Calculated properties

Calculations on the (100) surface of W2CoPtP2 (Pmn21) (7.9 Å film) with GGA-PBEsol (remark: doubtful: it includes the strain energy of another functional's geometry) yield a surface energy of 2.3 J/m². Calculations on a (100)-oriented surface of tetragonal Pb<sub>2</sub>SnCGe<sub>2</sub> (I-4m2) (6.2 Å film) with GGA-PBE (remark: doubtful: it includes the strain energy of another functional's geometry) yield a surface energy of 0.2 J/m². Calculations on a (11-20)-oriented surface of rhombohedral ZnHg<sub>2</sub>Cd<sub>2</sub>Te<sub>5</sub> (R3m) (9.3 Å film) with DFT-LDA (remark: doubtful: it includes the strain energy of another functional's geometry) yield a surface energy of 0.3 J/m². With GGA-PBE, we obtain for a (001)-oriented surface of monoclinic Al<sub>2</sub>Ga<sub>2</sub>GeO<sub>8</sub> (C2/m) (22.9 Å film) (remark: doubtful: it includes the strain energy of another functional's geometry) a surface energy of 1.5 J/m². Calculations on a (010)-oriented surface of monoclinic GaInS<sub>3</sub> (Cm) (5.8 Å film) with GGA-PBE yield a surface energy of 0.4 J/m². Calculations on the (001) surface of HfTiSi4 (P2/c) (9.1 Å film) with GGA-PBE yield a surface energy of 1.7 J/m². With GGA-PBE, we obtain for the (100) surface of Mg2SnSiN4 (I-4) (4.7 Å film) a surface energy of 1.5 J/m². With PET-OMat-S (machine-learned potential), we obtain for a (100)-oriented surface of orthorhombic AlIn<sub>2</sub>P<sub>2</sub>Sb (Imm2) (6.3 Å film) a surface energy of 0.5 J/m². With GGA-PBE, we obtain for a (110)-oriented surface of tetragonal SnAgIn<sub>2</sub> (P4/mmm) (7.0 Å film) a surface energy of 0.4 J/m². With GGA-PBE, we obtain for a (001)-oriented surface of orthorhombic Mo<sub>2</sub>W (Fmmm) (13.3 Å film) (remark: doubtful: it includes the strain energy of another functional's geometry) a surface energy of 2.8 J/m². With GGA-PBEsol, we obtain for a (010)-oriented surface of orthorhombic NiFe<sub>4</sub> (Fmmm) (4.0 Å film) (remark: doubtful: it includes the strain energy of another functional's geometry) a surface energy of 3.0 J/m². With PBE+D4, we obtain for a (100)-oriented surface of orthorhombic SiO<sub>2</sub> (Pna2<sub>1</sub>) (5.1 Å film) (remark: doubtful: it includes the strain energy of another functional's geometry) a surface energy of 0.8 J/m². In experiments on SiO2 (amorphous), the mean surface energy is 0.27 J/m² (surface enthalpy). With DFT-LDA, we obtain for the (100) surface of In3Al2As5 (Imm2) (8.4 Å film) (remark: doubtful: it includes the strain energy of another functional's geometry) a surface energy of 0.7 J/m². With GGA-PBEsol, we obtain for a (010)-oriented surface of orthorhombic AgAu<sub>2</sub> (Immm) (8.2 Å film) a surface energy of 1.2 J/m². With DFT-LDA, we obtain for a (010)-oriented surface of orthorhombic AlNaK<sub>2</sub>As<sub>2</sub> (Ibam) (7.6 Å film) (remark: doubtful: it includes the strain energy of another functional's geometry) a surface energy of 0.2 J/m². Calculations on a (111)-oriented surface of L12-ordered Pd<sub>3</sub>Co (8.9 Å film) with EAM (force field) yield a surface energy of 1.6 J/m².